MgNi$_4$S$_5$ (No. 139) / r2SCAN+rVV10 / density: 3.70 g/cm³ / energy above competing phases: 266 meV/atom / cohesive energy: 4.16 eV/atom / states at Fermi level: 0.90 per eV per atom
Ni$_2$PdSnO$_5$ (No. 4) / r2SCAN+U+rVV10 / volume: 11.4 Å³/atom
BaCo$_2$O$_4$ (No. 36) / r2SCAN / largest atomic moment: 2.54 μB / magnetisation: 0.00 T / lead of parallel spins over the best other order: -262 meV per magnetic atom
CrSn$_2$O$_6$ (No. 18) / r2SCAN+U+rVV10 / volume: 11.1 Å³/atom
Ba2MnAlN3 (P-1) / r2SCAN / largest atomic moment: 2.16 μB / magnetisation: 0.00 T / lead of parallel spins over the best other order: -118 meV per magnetic atom
LaPd$_2$Al$_3$ (No. 191) / r2SCAN / formation energy: -0.88 eV/atom
Nb8Fe7IrSb8 (R3m) / r2SCAN / formation energy: -0.10 eV/atom
Ca$_2$La$_3$Ge$_5$ (No. 14) / r2SCAN / density: 5.42 g/cm³ / energy above competing phases: 28 meV/atom / cohesive energy: 4.40 eV/atom / states at Fermi level: 0.23 per eV per atom